DFT results

compound; space group; method; result
Ni2WO5; P-1; r2SCAN+U; "highest magnetic moment on any atom 1.69 μ_B; μ_0M_s 0.00 T; ferromagnetic stabilization energy relative to the lowest competing magnetic order -6 meV per magnetic atom"
V4PoTe3; Pmm2; HSE06 hybrid DFT; calculated electronic band gap 1.15 eV